First-principles data

Crystal & Symmetry & Theory & Net moment [μB per atom] \\
\hline
Ti4SiAs3 & P-6m2 & DFT-r2SCAN & 0.0 \\